Computed values

We ran r2SCAN on H_i–B_Si in α-quartz SiO2 (charge 0, C1 symmetry, local vibrational mode: the 7th highest of 7, in a phonon gap) (remark: its lab check passed, but had no case like this; may lie within the host's longitudinal optical band) and found that its ¹¹B→¹⁰B isotope shift of the harmonic frequency for the defect's B atom is 6.6 cm-1.

We ran rev-vdW-DF2 on the decomposition AlCl3F* → AlCl2F* + Cl* over Al-terminated γ-TiAl(110) (remark: this method puts whole depositions too far uphill) and found that its energy change of the surface reaction, each species adsorbed on its own is -0.19 eV.

When Cl adatom on Ir(111) is calculated with RPBE//rev-vdW-DF2 (remark: the same calculation in rev-vdW-DF2 missed its lab check), the adsorption energy (negative values indicate binding) is -2.56 eV and the formation energy ΔEf with respect to gaseous HCl and H2 is -0.36 eV.

We ran r2SCAN+rVV10 on N on O's site in free-standing monolayer BiOCl (remark: one charge is never the lowest in HSE06 (negative U); such values missed their lab check) and found that its ε(+/2+) − Ev is 0.94 eV, its Ec − ε(+/2+) is 2.25 eV, its (+2/+1) charge transition level relative to the vacuum level is -6.77 eV, its ε(0/+) − Ev is 0.32 eV, its Ec − ε(0/+) is 2.88 eV and its (+1/0) charge transition level relative to the vacuum level is -7.39 eV.

When V_Ge in alpha-quartz GeO2 (No. 152) (charge -3, spin 1/2, about C1 symmetry, nucleus: O with 2 Ge at 1.74 to 1.91 Å, part of the defect, 3.72 Å from the atom with the most spin) is calculated with PBEsol on HSE06 geometries (remark: this charge is never the stable one; another electronic state than HSE06's), the ¹⁷O Fermi contact term is -1.39 MHz, the ¹⁷O anisotropic hfi parameter (A∥ − a)/2 is -7.26 MHz, the ¹⁷O nuclear quadrupole coupling e²Qq/h is -5.39 MHz and the integrated spin magnetization in the atom's Voronoi volume is 0.047 electrons.

When chlorine substituted for nickel at the coincidence-site-lattice (CSL) interface of NiAl(110) and Ru(0001) (one solute atom per 0.93 nm², matched at 8:15 surface cells, rotated by 30°, Ru strained by -0.2% and -2.2%) is calculated with RPBE (remark: the same calculation in r2SCAN missed its lab check; an idealized interface, with no sites tried inside the Ru; the conductor would break within itself first), the change in Griffith work of interfacial separation per solute atom (Rice-Wang, negative if embrittling), solute on the ruthenium fracture surface is -2.79 eV.

We ran r2SCAN+rVV10 on a single Ta adatom on free-standing monolayer h-BN with an H-terminated six-atom ring vacancy (6 rim atoms, one H each) (where it lands, in a periodic sheet of 72 atoms) and found that its highest occupied level relative to vacuum on the atom side is -3.90 eV and its LUMO energy relative to the vacuum level on the atom's side is -2.53 eV.

When an O atom (bonded to 1 In, 1 Ga and 2 Zn at 1.93 to 2.26 Å) in amorphous InGaZnO4 (cooled at 3 K/ps) (defect-free, quenched sample 2) is calculated with r2SCAN with semicore states (remark: such values missed their lab check; a learned potential made the glass), the ¹⁷O C_Q is 1.67 MHz.

When a C atom (in C5MoO5; bonded to O and Mo, and to Cu of the surface; one of 2 alike) of the adsorbed product of the step Mo(CO)6 → Mo(CO)5* + CO* on clean Cu(111) (coverage 1.14 per nm²) is calculated with RPBE ΔSCF on r2SCAN+rVV10 geometries (remark: not checked against measurements; the product may have lower forms), the C 1s core-level shift (work function of the adsorbate-free surface added) with respect to C bound to O and Mo in gaseous molybdenum hexacarbonyl is -2.60 eV.

When sodium interstitial migration in MoSi2 (No. 139) is calculated with RPBE on r2SCAN geometries (remark: not checked against measurements; may not be converged with the cell's size), the highest saddle-point energy along the Na diffusion path relative to bulk Na is 9.34 eV.

We ran r2SCAN+rVV10 on acetic acid adsorbed on bare AlN(10-10) (coverage 1.08 per nm², intact) (remark: at best metastable, as a reacted form is lower in r2SCAN+rVV10) and found that its deformation energy of the surface is 0.64 eV, its adsorbate preparation energy is 2.74 eV, its interaction energy of the strained adsorbate and surface in the distortion/interaction analysis is -5.67 eV and its non-local van der Waals contribution to the adsorption energy is -0.31 eV.

When O_i–Au_Si in diamond cubic Si (charge -1, Cs symmetry, local vibrational mode: the highest of 2, an asymmetric Si-O-Si stretch) is calculated with r2SCAN, the harmonic frequency is 1097 cm-1, the ω_harm (64-site cell, 1 k-point) is 1101 cm-1 and the ω_harm (¹⁶O→¹⁸O at defect O) is 1047 cm-1.